a vacancy of O at the 180° domain wall on (100) in polar orthorhombic (Pca21) HfO2, with the tetragonal pattern reversed and the polar layers in register, charge +1, defect at (0.25, 0.75, 0.25) of the non-polar parent's cell, 3-fold O site, one defect per 51 Å² of wall, wall moving with oxygen crossing the cation plane by HSE06 on r2SCAN+rVV10 geometries (remark: not checked against measurements; the wall slides freely from some places; uncorrected for its images' field, which can attract the wall) => overall migration barrier of the domain wall past the defect in the easier direction 0.733 eV, largest overall uphill energy for the domain wall to get past the defect, harder of the two directions 0.744 eV
the Ti adatom on Si-terminated C54 TiSi2(111), top atoms shifted to the lowest form found in the cut's own cell, with a the shortest axis and c the longest by RPBE + transition-state theory with r2SCAN vibrations (remark: the same calculation in r2SCAN missed its lab check on pure metals' adatoms; a lower path may exist; the path runs obliquely to this direction) => log10 D<sub>defect</sub> (cm²/s) at 300 °C, ⊥ [-110] -15.1, log10 of the mass-transfer surface diffusivity δ<sub>s</sub>·D<sub>s</sub> in cm^3/s across [-110] at 100 °C, stoichiometric composition -40.8, log10 of the mass-transfer surface diffusivity δ<sub>s</sub>·D<sub>s</sub> in cm^3/s across [-110] at 300 °C, stoichiometric composition -30.2, log10 of the mass-transfer surface diffusivity δ<sub>s</sub>·D<sub>s</sub> in cm^3/s across [-110] at 400 °C, stoichiometric composition -27.2